Computed values

Crystal	Symmetry	Functional	Remark	Result
IrB	Cmcm	DFT-r2SCAN	metallic, and in good metals electrons carry most of the heat	electronic thermal conductivity by Wiedemann Franz at 300 K 68 W/(m K); bulk over shear modulus 2.60; longitudinal sound speed 4.71 km/s; transverse sound speed 2.37 km/s; mean sound speed 2.66 km/s; Debye temperature 351 K; minimum lattice thermal conductivity 1.0 W/(m K)
Fe13Ge3	Amm2	DFT-r2SCAN	-	formation energy -0.01 eV per atom
K2SnF6·H2O	Fddd	DFT-r2SCAN	-	volume 15.0 Å³ per atom
Ni6AgAl	P4/mmm	DFT-r2SCAN	-	interband ε2 (3 eV) 8.6; interband ε2 (5 eV) 6.5
CaMgBr4	C2/m	r2SCAN+rVV10	-	electron mass within layers 0.35 m_e; electron density of states mass 0.40 m_e; effective density of conduction states at 300 K 6.4e+18 per cm³; distance to the next conduction band 0.53 eV; hole mass 1.3 m_e; hole mass within layers 3.4 m_e
YScSb	I4/mmm	r2SCAN+rVV10	-	sizes of spin moments (with spin-orbit coupling, Y) 0.24 μB; sizes of spin moments (with spin-orbit coupling, Sc) 0.62 μB; net spin moment (with spin-orbit coupling) 1.45 μB per formula unit
Ba4PtAg3	Pmm2	DFT-r2SCAN	-	unscreened plasma energy of free electrons 3.26 eV; least unscreened plasma energy over polarisations 2.29 eV; lowest plasmon 6.94 eV; plasmonic quality −ε1/ε2 at 633 nm 0.24; sunlight absorbed by an opaque piece 50 %; daylight through a 10 nm film 44 %
MnSn(PO4)2	P2_1/m	r2SCAN+U	-	shear modulus 38.5 GPa; Young's modulus 89.3 GPa; Poisson ratio 0.16; density 4.07 g/cm³; hydrostatic bulk modulus 43.2 GPa; universal anisotropy index 0.50